Within r²SCAN+rVV10, Cs3La2TbTe6 (C2/m, no. 12) is found to have an electron density of states mass of 1.3 m_e, an effective density of conduction states at 300 K of 3.7e+19 per cm³, a distance to the next conduction band of 0.24 eV, a hole mass of 0.74 m_e, a hole density of states mass of 1.4 m_e and an effective density of valence states at 300 K of 4e+19 per cm³.
K2Co3F8 (C2/m, no. 12) was studied in r²SCAN+U, where its electron density of states mass equals 34 m_e, its effective density of conduction states at 300 K equals 5.1e+21 per cm³, its distance to the next conduction band of its spin equals 0.00 eV, its distance to the conduction bottom of the other spin equals 0.28 eV, its hole mass equals 23 m_e and its hole density of states mass equals 9.5 m_e.
Within r²SCAN+rVV10, full-Heusler Sr2AuBi is found to have an electron density of states mass of 1.2 m_e, an effective density of conduction states at 300 K of 3.1e+19 per cm³, a distance to the next conduction band of 1.01 eV, a hole mass of 0.18 m_e, a hole density of states mass of 0.85 m_e and an effective density of valence states at 300 K of 2e+19 per cm³.
Within r²SCAN+U, CaMn3O6 (P21/c, no. 14) is found to have an electron density of states mass of 10 m_e, an effective density of conduction states at 300 K of 8.4e+20 per cm³, a distance to the next conduction band of its spin of 0.00 eV, a hole mass of 21 m_e, a hole density of states mass of 7.6 m_e and an effective density of valence states at 300 K of 5.3e+20 per cm³.
C16H28CuN4O14 (P-1, no. 2) was studied in r²SCAN+rVV10, where its electron density of states mass equals 11 m_e, its effective density of conduction states at 300 K equals 9.1e+20 per cm³, its distance to the next conduction band of its spin equals 0.94 eV, its distance to the conduction bottom of the other spin equals 0.96 eV, its hole mass equals 8.6 m_e and its hole density of states mass equals 6.3 m_e.
SrFeN2 (P-1, no. 2) was studied in r²SCAN, where its electron density of states mass equals 4.8 m_e, its effective density of conduction states at 300 K equals 2.6e+20 per cm³, its distance to the next conduction band of its spin equals 0.01 eV, its hole mass equals 4.4 m_e, its hole density of states mass equals 3.9 m_e and its effective density of valence states at 300 K equals 1.9e+20 per cm³.
Sr2Ge2S5 (P21/c, no. 14) was studied in r²SCAN, where its electron density of states mass equals 1.6 m_e, its effective density of conduction states at 300 K equals 5.1e+19 per cm³, its distance to the next conduction band equals 0.00 eV, its hole mass equals 1.7 m_e, its hole density of states mass equals 3.0 m_e and its effective density of valence states at 300 K equals 1.3e+20 per cm³.
Within r²SCAN, NaMn2Cr3S8 (R3m, no. 160) is found to have an electron density of states mass of 0.75 m_e, an effective density of conduction states at 300 K of 1.6e+19 per cm³, a distance to the next conduction band of its spin of 0.76 eV, a distance to the conduction bottom of the other spin of 0.90 eV, a hole mass of 0.75 m_e and a hole density of states mass of 0.60 m_e.
Within r²SCAN+rVV10, CsLiTeBr6 (P312, no. 149) is found to have an electron density of states mass of 4.1 m_e, an effective density of conduction states at 300 K of 2.1e+20 per cm³, a distance to the next conduction band of 0.14 eV, a hole mass of 13 m_e, a hole density of states mass of 19 m_e and an effective density of valence states at 300 K of 2.1e+21 per cm³.
Ca3PuBr8 (R-3m, no. 166) was studied in r²SCAN+rVV10, where its electron density of states mass equals 0.78 m_e, its effective density of conduction states at 300 K equals 1.7e+19 per cm³, its distance to the next conduction band of its spin equals 0.00 eV, its distance to the conduction bottom of the other spin equals 0.31 eV, its hole mass equals 43 m_e and its hole density of states mass equals 15 m_e.
Within r²SCAN, TlPrMo2O8 (Pbcn) is found to have an electron density of states mass of 1.8 m_e, an effective density of conduction states at 300 K of 6.2e+19 per cm³, a distance to the next conduction band of 0.00 eV, a hole mass of 4.2 m_e, a hole density of states mass of 7.0 m_e and an effective density of valence states at 300 K of 4.6e+20 per cm³.
Within r²SCAN, Li4Hf3S8 (R-3m, no. 166) is found to have an electron density of states mass of 1.5 m_e, an effective density of conduction states at 300 K of 4.4e+19 per cm³, a distance to the next conduction band of 0.00 eV, a hole mass of 0.86 m_e, a hole density of states mass of 2.0 m_e and an effective density of valence states at 300 K of 7.2e+19 per cm³.
Within r²SCAN+rVV10, AcGaSe3 (C2/m, no. 12) is found to have an electron density of states mass of 0.74 m_e, an effective density of conduction states at 300 K of 1.6e+19 per cm³, a distance to the next conduction band of 0.17 eV, a hole mass of 0.81 m_e, a hole density of states mass of 0.86 m_e and an effective density of valence states at 300 K of 2e+19 per cm³.
Within r²SCAN, Mg3MnH7 (P63/mmc) is found to have an electron density of states mass of 3.1 m_e, an effective density of conduction states at 300 K of 1.3e+20 per cm³, a distance to the next conduction band of 0.42 eV, a hole mass of 5.8 m_e, a hole density of states mass of 12 m_e and an effective density of valence states at 300 K of 1e+21 per cm³.
Within r²SCAN, KRa2IO6 (Fm-3m, no. 225) is found to have an electron density of states mass of 0.47 m_e, an effective density of conduction states at 300 K of 8.1e+18 per cm³, a distance to the next conduction band of 2.00 eV, a hole mass of 3.9 m_e, a hole density of states mass of 14 m_e and an effective density of valence states at 300 K of 1.3e+21 per cm³.
C40H24F4N2O8Rh2 (P-1, no. 2) was studied in r²SCAN+rVV10, where its electron density of states mass equals 6.2 m_e, its effective density of conduction states at 300 K equals 3.9e+20 per cm³, its distance to the next conduction band equals 1.12 eV, its hole mass equals 1.9 m_e, its hole density of states mass equals 6.0 m_e and its effective density of valence states at 300 K equals 3.7e+20 per cm³.
Cs2BaP2O6 (R-3m, no. 166) was studied in r²SCAN, where its electron density of states mass equals 0.57 m_e, its effective density of conduction states at 300 K equals 1.1e+19 per cm³, its distance to the next conduction band equals 0.52 eV, its hole mass equals 2.1 m_e, its hole density of states mass equals 3.3 m_e and its effective density of valence states at 300 K equals 1.5e+20 per cm³.
CsIn2Br3 (Pmc21) was studied in r²SCAN+rVV10, where its electron density of states mass equals 0.59 m_e, its effective density of conduction states at 300 K equals 1.1e+19 per cm³, its distance to the next conduction band equals 0.70 eV, its hole mass equals 0.68 m_e, its hole density of states mass equals 0.74 m_e and its effective density of valence states at 300 K equals 1.6e+19 per cm³.
Within r²SCAN+rVV10, diboron hexahydride (P21/c, no. 14) is found to have an electron density of states mass of 3.1 m_e, an effective density of conduction states at 300 K of 1.4e+20 per cm³, a distance to the next conduction band of 0.14 eV, a hole mass of 4.6 m_e, a hole density of states mass of 7.5 m_e and an effective density of valence states at 300 K of 5.1e+20 per cm³.
Rb5YO4 (Pmmn, no. 59) was studied in r²SCAN+rVV10, where its electron density of states mass equals 0.47 m_e, its effective density of conduction states at 300 K equals 8.1e+18 per cm³, its distance to the next conduction band equals 1.45 eV, its hole mass equals 5.0 m_e, its hole density of states mass equals 7.3 m_e and its effective density of valence states at 300 K equals 4.9e+20 per cm³.
praseodymium oxyselenide (P-3m1, no. 164) was studied in r²SCAN, where its electron density of states mass equals 1.0 m_e, its effective density of conduction states at 300 K equals 2.5e+19 per cm³, its distance to the next conduction band equals 2.09 eV, its hole mass equals 0.89 m_e, its hole density of states mass equals 2.0 m_e and its effective density of valence states at 300 K equals 7.1e+19 per cm³.
CdIn2NpCl8 (P2/m, no. 10) was studied in r²SCAN+rVV10, where its electron density of states mass equals 15 m_e, its effective density of conduction states at 300 K equals 1.5e+21 per cm³, its distance to the next conduction band of its spin equals 0.00 eV, its hole mass equals 2.2 m_e, its hole density of states mass equals 2.8 m_e and its effective density of valence states at 300 K equals 1.1e+20 per cm³.
BaCdPuO5 (C2/c, no. 15) was studied in r²SCAN, where its electron density of states mass equals 6.9 m_e, its effective density of conduction states at 300 K equals 4.6e+20 per cm³, its distance to the next conduction band of its spin equals 0.01 eV, its hole mass equals 21 m_e, its hole density of states mass equals 11 m_e and its effective density of valence states at 300 K equals 9e+20 per cm³.
Within r²SCAN+rVV10, Cs3TeF (Pm-3m, no. 221) is found to have an electron density of states mass of 0.70 m_e, an effective density of conduction states at 300 K of 1.5e+19 per cm³, a distance to the next conduction band of 0.00 eV, a hole mass of 1.2 m_e, a hole density of states mass of 2.2 m_e and an effective density of valence states at 300 K of 8e+19 per cm³.